When Ga_i near the a-HfO2/a-InGaZn4O7 interface (0.1 Å inside a-HfO2 from interface 2, O coordination number 5 (q = +3) and 5 (q = +1)) is calculated with HSE (remark: one site in one model; this method missed its lab check), the A_iso(69Ga) of the atom with the highest spin population, q = +2 is 2946.2 MHz.
When a free-standing ZrO2 slab (parent phase: monoclinic P21/c, orientation: (-111), cation layers: 6) (Zr-site Ba doping in the outermost metal layer, 1 Ba and 1 vacant O site per 44 Å² of film, uncapped) is calculated with PBEsol on r2SCAN+rVV10 geometries (remark: the same calculation in r2SCAN+rVV10 missed its lab check), the E_seg(Ba) from mid-film, negative when favorable is -2.743 eV per Ba.
When an iron–aluminum defect pair (Fe(i)–Al(Si)) in c-Si (total magnetic moment 4 μB for q = +1 and 3 μB for q = 0) is calculated with DD-r2SCAN, the (+/0) charge transition level above the VBM is 0.14 eV and the donor ionization energy (+/0) is 1.01 eV.
We ran HSE on silicon-site scandium in 3C-SiC (total magnetic moment 1 μB for q = 0 and 0 μB for q = -1) (remark: such values missed their lab check) and found that its spectral width of the emission at T = 0 K (e⁻ capture, initial q = 0) is 0.41 eV.
We ran ωB97M-V/SMD//B3LYP-D4 on the rupture of the Si–O bond of Si(NH2)2(OH)-OSiH3 (a model cluster for silicon oxynitride) by a water molecule with the aid of NH3 in aqueous solution (3 additional explicit water molecules, 1 M etchant, associative mechanism) (remark: this method missed its lab check) and found that its electronic energy of adduct INT3 minus the sum of the electronic energies of the isolated reactants is -79.8 kJ mol⁻¹, its E(TS4) − E(separated reactants), 2 H transfers is -40.2 kJ mol⁻¹, its IM4 adduct electronic energy relative to the sum of the isolated reactant energies is -61.7 kJ mol⁻¹, its electronic energy of the fifth transition state relative to the separated reactants (Si-O forms) is -22.5 kJ/mol, its electronic energy of the fifth intermediate (adduct) relative to the separated reactants is -98.0 kJ mol⁻¹ and its ΔE_el of the sixth saddle point vs. separated reactants, Si-O breaks is -22.8 kJ mol⁻¹.
When AlN (space group P63mc) doped with 1.3×10²¹ cm⁻³ B (2.78% of the Al sublattice) (periodically doped with neutral impurities, r2SCAN cell parameters from before doping, excluding SOC) is calculated with HSE06 on r2SCAN geometries (remark: not checked against measurements), the ΔE_V on doping (host-core aligned) is 0.068 eV, the retained spectral weight at the valence band maximum (VBM) is 98 %, the B contribution to the valence band maximum is 0.3 %, the E_C(doped) − E_C(undoped) with the host cores aligned is -0.057 eV, the remaining spectral weight at the bottom of the conduction band is 94 % and the fraction of the conduction band edge state on boron is 2.2 %.
When Ru substituting for Si at the coincidence interface of Si-terminated CoSi2(111) with Ta-terminated WC-type TaN(0001) (one solute atom per 0.86 nm², matched at 7:12 surface cells, rotated by 10.9°, TaN strained by -2.2% and -2.2%) is calculated with GGA-PBEsol (remark: the same calculation in r2SCAN missed its lab check; an idealized interface, with no sites tried inside the TaN; may depend strongly on the coverage; the conductor would break within itself first), the effect of solute on work of separation, per solute atom, Rice-Wang (positive = cohesion-enhancing, negative = embrittling), CoSi2-side fracture surface carrying the solute is 0.27 eV.
When an O atom (bonded to 4 In at 2.09 to 2.21 Å) in In2O3 in the amorphous phase (sample 5, generated by quenching, no defect introduced) is calculated with r²SCAN (remark: such values missed their lab check; a learned potential made the glass), the C_Q (e²qQ/h) of ¹⁷O is 1.67 MHz and the EFG asymmetry parameter η is 0.70.
We ran r²SCAN on boron-site bismuth in TiB2 in P6/mmm and found that its QTAIM atomic charge q(Bi) is -0.76 e, its atomic magnetic moment of bismuth is 0 μ_B, its relaxation volume is 24.2 Å^3, its closest Bi-B contact is 2.10 Å and its closest Bi-Ti contact is 2.56 Å.
When zirconium on a lattice site in C in Fd-3m (charge -1, spin 1/2, about D2d symmetry, nucleus: C with 3 C at 1.48 to 1.49 Å and 1 Zr at 1.93 Å, 1.93 Å from the atom with the most spin, mean of 4 alike) is calculated with r2SCAN on HSE06 geometries (remark: in a test radical the isotropic part was over 25% off the all-electron value), the ¹³C isotropic hyperfine parameter a_iso is -7.47 MHz and the ¹³C anisotropic hyperfine parameter b (A∥ = a + 2b) is -0.54 MHz.
We ran PBEsol on HSE06 geometries on hafnium-site vanadium in HfSiO4 in I4_1/amd (charge -2, spin 3/2, about C2v symmetry, nucleus: O with 1 Si at 1.60 Å, 1 Hf at 2.16 Å and 1 V at 2.22 Å, 2.22 Å from the atom with the most spin, mean of 2 alike) and found that its ¹⁷O Fermi contact term is -6.12 MHz, its ¹⁷O dipolar hyperfine coupling T (A∥ = a_iso + 2T) is -0.55 MHz, its ¹⁷O nuclear quadrupole coupling e²Qq/h is -2.55 MHz and its spin density integrated over the atom's Voronoi cell is 0.031 electrons.
When a Zn atom (bonded to 4 O at 1.88 to 2.08 Å) in a-InGaZnO (In:Ga:Zn = 5:1:6) (sample 5, generated by quenching, no defect introduced) is calculated with HSE06 on r2SCAN geometries (remark: such values missed their lab check; a learned potential made the glass), the ⁶⁷Zn quadrupole coupling constant (C_Q) is -22.4 MHz.
We ran PBEsol on rescaled r2SCAN geometries on one additional Br atom incorporated in an amorphous Ti35Si22N43 matrix (mean of per-cell values, equilibrium occupation probability of 0.5 for the minimum-energy site, ideal gaseous Br2) (remark: not checked against measurements; a site's energy may be too low, if the glass itself settled; a most stable site has a host atom moved to another place, and a lower one may have been missed; the glass itself settled at a site, which makes this unsure; a learned potential made the glass) and found that its base-10 logarithm of the gas pressure in bar at 25 °C is -33.4, its base-10 logarithm of the gas pressure in bar at 100 °C is -24.8 and its base-10 logarithm of the gas pressure in bar at 400 °C is -9.7.
We ran r2SCAN ΔSCF on r2SCAN+rVV10 geometries on a surface O atom (bonded to Si, and to B of the adsorbate; accepting an H bond from N; level with the adsorbate-free surface's top heavy atom) beside intact adsorbed BF3 on β-Si3N4(0001) with 6.0 OH and 6.0 NH per nm² (coverage 0.67 per nm²) (remark: its lab check passed, but had no case like this; the surface is metastable, as it has a lower form; a bond of the surface opens) and found that its O 1s binding energy (referenced to the vacuum level of the adsorbate-free surface, calibrated to one measured line) is 536.88 eV.
When an ordered monolayer of the alcohol C18H38O (R-OH → RO* + H*, R = octadecyl, H* on a surface anion) on bare β-Ga2O3(010) (4.37 molecules/nm², 3 per cell) is calculated with BEEF-vdW on rev-vdW-DF2 geometries (remark: not checked against measurements; the uncoated surface has a lower, rebuilt form), the grafting energy per molecule from the vapour onto the ungrafted surface (favourable when negative) is -2.57 eV.
We ran HSE06 on r2SCAN geometries on an O atom (neighbours Ga at 1.84 Å (which has 4 O), Ga at 2.05 Å (5 O), In at 2.21 Å (6 O), In at 2.43 Å (6 O); 2.68 Å from the defect) at an O vacancy (charge 0; the missing O was bonded to 1 In and 2 Ga; nearest metals Ga at 1.5 Å, In at 2.1 Å, Ga at 2.1 Å, In at 3.0 Å and In at 3.5 Å) in amorphous indium gallium oxide with an atomic In:Ga ratio of 2:1 (remark: such values missed their lab check; a learned potential made the glass; the sign means little, as η is near 1) and found that its C_Q (e²qQ/h) of ¹⁷O is 3.74 MHz and its EFG asymmetry parameter η is 0.91.
We ran r2SCAN-D4//rev-vdW-DF2 on solid C2F6Te2 (SMILES FC(F)(F)[Te][Te]C(F)(F)F) (crystal of discrete molecules packed in P21/c, 4 f.u. in the primitive cell) (remark: the same calculation in rev-vdW-DF2 missed its lab check on differences between like compounds; melting and decomposition are ignored) and found that its log10(p_vap/Pa) at -75 °C is -0.5, its log10(p_vap/Pa) at -25 °C is 2.8, its log10(p_vap/Pa) at 25 °C is 5.0 and its solid–vapour equilibrium temperature at 1 Torr is 236 K.
We ran GGA-PBEsol on a perfect crystal of hcp Ru (smallest cell, too small to slip, elongated along the normal to (10-15) at 0 K without lateral cell relaxation or shear, tensile stress counted positive) and found that its normal stress under 13.5% tensile strain is 43.6 GPa, its normal stress under 15% tensile strain is 40.9 GPa, its normal stress under 18% tensile strain is 37.4 GPa and its normal stress under 21% tensile strain is 34.4 GPa.
When the nitrogen vacancy with an added fluorine atom near the interface of Si3N4 deposited on the polar faces of GaN (1.4 Å deep in a-Si3N4 on N-face GaN (000-1), interface 2) is calculated with HSE (remark: one site in one model; not checked against measurements), the energy released on binding a free F atom, with the defect in charge state 0 both before and after is 5.82 eV, the fluorine binding energy referenced to the free atom (Fermi energy at the GaN valence-band maximum, positive if favourable) is 6.17 eV, the E_b vs. free F atom (E_F = E_v + E_g/2 in GaN, > 0 if bound) is 4.57 eV and the BE w.r.t. free F atom (positive = bound, E_F at GaN CB edge) is 4.82 eV.
We ran PBEsol on r2SCAN geometries on vacancy-mediated migration of silver in HfB2 in P6/mmm (replacing hafnium, with a hafnium-site vacancy as its partner) (remark: not checked against measurements; activation energies built on it missed their lab check) and found that its activation energy for migration within the (001) plane is 5.19 eV, its upper-bound activation energy for migration in three dimensions is 9.19 eV and its peak energy of the highest impurity–vacancy exchange step, measured from the most strongly bound impurity–vacancy pair is 0.70 eV.
When an O atom (bonded to 3 In and 1 Zn; 3.24 Å from the defect) at interstitial H (charge -1; as H on metal; nearest metals In at 1.9 Å, In at 2.2 Å, Ga at 2.9 Å, Zn at 2.9 Å and In at 3.1 Å) in a-InGaZnO (In:Ga:Zn = 10:1:1) is calculated with r²SCAN (remark: such values missed their lab check; a learned potential made the glass; usually not the lowest form at this charge), the C_Q (e²qQ/h) of ¹⁷O is -1.75 MHz and the EFG asymmetry parameter η is 0.59.
We ran RPBE//r2SCAN+rVV10 on the reaction Sn(NMe2)4 → Sn(NMe2)3* + NMe2* (dissociative adsorption) on bare wurtzite ZnO(10-10) (1.34 nm² cell) (remark: not checked against measurements; charge probably enters the slab's conduction band, so it's sensitive to the k-mesh and method) and found that its E(product) − E(separated reactants) is 0.09 eV.
When the dissociation of adsorbed HCN into adsorbed CN and H on the Ni/Si-terminated NiSi(111) surface is calculated with r2SCAN+rVV10//rev-vdW-DF2 (remark: not checked against measurements), the reaction energy E_rxn, non-interacting separate adsorbates is 0.32 eV.
We ran r²SCAN on BAs in F-43m (under [211] uniaxial tensile stress) and found that its lateral strain in the [01-1] direction at 1% elongation is -0.1 %, its lateral strain in the [01-1] direction at 2.5% elongation is -0.3 %, its lateral strain in the [01-1] direction at 5% elongation is -0.6 %, its lateral strain in the [01-1] direction at 7.5% elongation is -0.8 %, its lateral strain in the [01-1] direction at 10% elongation is -0.9 % and its lateral strain in the [01-1] direction at 12.5% elongation is -1.0 %.
We ran HSE06-D3(BJ) on r2SCAN+rVV10 geometries on a 4-layer stack of GaS in AbbA BccB CbbC AccA stacking (sites lettered from the bottom, anions in capitals) (remark: not checked against measurements) and found that its electrostatic potential jump from the vacuum below to the vacuum above is 0.0 mV and its vertical 2D polarization (up is positive) is 0.000 pC/m.
We ran HSE06 ΔSCF on r2SCAN+rVV10 geometries on a surface Hf atom (bonded to 5 O and F, and to C of the adsorbate; 3.3 Å below the adsorbate-free surface's top heavy atom) beside intact adsorbed AlMe3 on amorphous HfO2 surface at a coverage of 6.7 F atoms per nm² (at a coverage of 0.84/nm²) (remark: its lab check passed, but had no case like this; one small patch, and a learned potential made the glass; the surface is metastable, as it has a lower form; its calibration, in a metal, may not carry over; less sure for a transition metal in a compound) and found that its Hf 4f7/2 binding energy (referenced to the vacuum level of the adsorbate-free surface, calibrated to one measured line) is 22.71 eV.
We ran r²SCAN on wurtzite Al0.67Sc0.33N co-doped with Mg (2.08% of cation sites) and Si (2.08% of cation sites) (zero stress, single Al30Sc16SiMgN48 SQS, homogeneous polarization switching via the nonpolar h-BN-like phase) (remark: not checked against measurements) and found that its transition-state energy for polarization switching, relative to the initial polar state is 93.0 meV per formula unit, its energy of the polarization-reversed state with respect to the starting state, for a fixed dopant arrangement is 6.0 meV per formula unit and its spontaneous polarization P_s (half the switched charge along c) is 111.8 μC/cm2.
We ran transition-state theory on PBEsol with r2SCAN+rVV10's prefactor on an individual Bi atom on an uncovered AlN(10-10) substrate (remark: the same calculation in r2SCAN+rVV10 missed its lab check on barriers) and found that its hopping rate per path in the second easiest direction at 25 °C is 1.1e-12 s⁻¹, its hopping rate per path in the second easiest direction at 100 °C is 1.2e-07 s⁻¹, its hopping rate per path in the second easiest direction at 250 °C is 0.059 s⁻¹ and its hopping rate per path in the second easiest direction at 400 °C is 86 s⁻¹.
When the band of the rock of CH3 bonded to C (mixed with the skeletal bend at Al bonded to C and three O; the 4th highest in wavenumber of 4 such; one mode per cell) at the reacting site before the step O-AlMe(OiPr)* + H2O → O-Al(OH)(OiPr)* + CH4 (earlier: AlMe2(OiPr) monomer binds at O-H and loses Me as CH4) on a-InGaZnO4 surface at a coverage of 6.9 OH/nm² (1.2 nm² surface cell) is calculated with rev-vdW-DF2 (remark: such values missed their lab check in r2SCAN+rVV10; one small patch, and a learned potential made the glass), the harmonic vibrational frequency is 436 cm^-1.
We ran HSE on a C dangling bond (backed by three Si) with added OH near the interface of Al2O3 on 4H-SiC(0001) (1.0 Å into the 4H-SiC from its (000-1) carbon-face interface with Al2O3 (interface 2)) (remark: one site in one model; a metastable level; a lower structure may be missing; includes a wider rearrangement of the stack; involves a charge that breaks a bond of the interface's own; the carrier is trapped on other atoms nearby; its depth differs with its charge; this method missed its lab check) and found that its E(0/-2) − E_V in terms of the 4H-SiC valence band edge is 1.03 eV and its E(-1/-2) − E_V in terms of the 4H-SiC valence band edge is 0.37 eV.
When a Ga atom (bonded to 4 O at 1.83 to 1.89 Å) (the higher in coupling of 2 such) in amorphous indium gallium oxide with an atomic In:Ga ratio of 1:1 (sample 8, generated by quenching, no defect introduced) is calculated with r²SCAN (remark: such values missed their lab check; a learned potential made the glass), the C_Q (e²qQ/h) of ⁷¹Ga is -14.2 MHz and the EFG asymmetry parameter η is 0.46.
When the reaction 1/2 O2(g) → O(surface) on initially bare Rh(111), after adsorbing 24.1 O per nm² (0.75 nm² cell) is calculated with r2SCAN+rVV10 (remark: this method missed its lab check; a rebuilt layer, which a real surface needn't reach; r2SCAN+rVV10's magnetism here may be an artefact), the mean reaction energy between zero coverage and this coverage is -1.41 eV and the coverage-averaged reaction energy, 16.1 nm⁻² → this coverage is -1.23 eV.